Q: What does Boltzmann equation in r2SCAN+rVV10, with Ca's mass set to 24.3 give for Ca3Se2S (Cc) (temperature: 300, mass of: Ca, mass: 24.3)?
A: The share of the heat-carrying phonons' scattering that is by four-phonon collisions at 300 K by the Boltzmann equation in r2SCAN, with one element's mass changed is 9.2 %, the free path beyond which half of the heat is carried at 300 K by the Boltzmann equation in r2SCAN, with one element's mass changed is 20.1 nm, the lattice thermal conductivity along a at 300 K by the Boltzmann equation in r2SCAN, with one element's mass changed is 3.17 W/(m K), the lattice thermal conductivity along b at 300 K by the Boltzmann equation in r2SCAN, with one element's mass changed is 2.74 W/(m K) and the lattice thermal conductivity along c at 300 K by the Boltzmann equation in r2SCAN, with one element's mass changed is 3.17 W/(m K).

Q: What does Boltzmann equation in r2SCAN, with Ca's mass set to 87.6 give for CaMg14ZnO16 (I4/mmm) (temperature: 300, grain: 20, mass of: Ca, mass: 87.6)?
A: The share of the heat-carrying phonons' scattering that is by four-phonon collisions at 300 K by the Boltzmann equation in r2SCAN, with one element's mass changed is 6.6 %, the free path beyond which half of the heat is carried at 300 K by the Boltzmann equation in r2SCAN, with one element's mass changed is 147.0 nm, the lattice thermal conductivity along a at 300 K by the Boltzmann equation in r2SCAN, with one element's mass changed is 16.12 W/(m K), the lattice thermal conductivity along b at 300 K by the Boltzmann equation in r2SCAN, with one element's mass changed is 16.12 W/(m K), the lattice thermal conductivity along c at 300 K by the Boltzmann equation in r2SCAN, with one element's mass changed is 16.50 W/(m K) and the mean lattice thermal conductivity in grains of 20 nm at 300 K by the Boltzmann equation in r2SCAN, with one element's mass changed is 5.06 W/(m K).

Q: What does Boltzmann equation in r2SCAN, with Ca's mass set to 87.6 give for CaMg5O6 (C2/m) (temperature: 300, mass of: Ca, mass: 87.6)?
A: The share of the heat-carrying phonons' scattering that is by four-phonon collisions at 300 K by the Boltzmann equation in r2SCAN, with one element's mass changed is 6.4 %, the free path beyond which half of the heat is carried at 300 K by the Boltzmann equation in r2SCAN, with one element's mass changed is 47.1 nm, the lattice thermal conductivity along a at 300 K by the Boltzmann equation in r2SCAN, with one element's mass changed is 10.58 W/(m K), the lattice thermal conductivity along b at 300 K by the Boltzmann equation in r2SCAN, with one element's mass changed is 9.62 W/(m K) and the lattice thermal conductivity along c at 300 K by the Boltzmann equation in r2SCAN, with one element's mass changed is 11.29 W/(m K).

Task: estimate the Boltzmann equation in r2SCAN, with Se's mass set to 32.1 result for Zn3SeS2 (Cc) (temperature: 300, mass of: Se, mass: 32.1).
Answer: share of the heat-carrying phonons' scattering that is by four-phonon collisions at 300 K by the Boltzmann equation in r2SCAN, with one element's mass changed 21.3 %, free path beyond which half of the heat is carried at 300 K by the Boltzmann equation in r2SCAN, with one element's mass changed 298.7 nm, lattice thermal conductivity along a at 300 K by the Boltzmann equation in r2SCAN, with one element's mass changed 29.74 W/(m K), lattice thermal conductivity along b at 300 K by the Boltzmann equation in r2SCAN, with one element's mass changed 27.29 W/(m K) and lattice thermal conductivity along c at 300 K by the Boltzmann equation in r2SCAN, with one element's mass changed 29.01 W/(m K)